Computed values

bare Ru(0001) versus methylated amorphous SiO2 (SiOCH model) with 2.8 Si-CH3 per nm² and 1.4 OH per nm², initial uptake of tricarbonyl(trimethylenemethane)ruthenium after the inhibitor 1,3-dimethylimidazol-2-ylidene (100 Pa; a layer with a one-molecule gap in each cell wherever it stays), under 10 Pa of precursor by transition-state theory on rev-vdW-DF2//r²SCAN+rVV10 (no better than guessing on published processes) (remark: this method missed its lab check on sticking probabilities; first steps on ideal surfaces, not a film's selectivity; one patch of a glass that a learned potential made; the limits are for a further step that takes 1 s or no time; the slab may have a lower form; this approach missed its lab check on selectivity; uptake on Ru(0001) is rough; uptake on SiOCH may be too low) -> lower limit of log10 of the uptake rate on Ru(0001) over that on SiOCH (250 °C) 1.5, lower limit of log10 of the uptake rate on Ru(0001) over that on SiOCH (350 °C) 1.2, upper limit of log10 of the uptake rate on Ru(0001) over that on SiOCH (250 °C) 3.9, upper limit of log10 of the uptake rate on Ru(0001) over that on SiOCH (350 °C) 5.3